crystal, case, method, remark, integrated s spin density within the atom's PAW sphere [electrons], np↑ − np↓ within the atomic PAW sphere [electrons]
amorphous InGaZnO₄ (a-InGaZnO₄), "O atom (neighbours Zn at 1.97 Å (which has 5 O), Zn at 2.00 Å (4 O), In at 2.12 Å (5 O), Ga at 2.18 Å (5 O); 3.47 Å from the defect) at an O vacancy (charge +1; the missing O was bonded to 2 In, 1 Ga and 1 Zn; nearest metals Zn at 2.2 Å, In at 2.3 Å, In at 2.3 Å, Ga at 2.5 Å and Zn at 3.3 Å)", HSE06 on r2SCAN geometries, a learned potential made the glass; the structure isn't a minimum in HSE06; it may ionize in a larger cell; this form is never the stable one in HSE06, 0.007, 0.054